Compound; Space group; Case; Functional; Remark; Result; experimental value
BeAg2SnTe4; I-42m; +2.25% shear strain between [100] and [001]; PBEsol; -; frequency of the lowest Γ-point optical mode (negative values denote imaginary frequencies) 37.10 cm-1; -
La1 Mg1 Ni2; R3̄m, No. 166; -; HSE06; -; frequency of the lowest Γ-point optical mode (negative values denote imaginary frequencies) 88.01 cm-1; -
HfSiO4; P63mc; -; r²SCAN+rVV10; -; calculated band-gap energy 5.2 eV; HfSiO4 (amorphous): band gap = 6.0 eV
L21 Ni₂CuSb; -; -; r2SCAN; without LO-TO splitting; maximum zone-center phonon frequency (no LO-TO splitting) 214 cm-1; -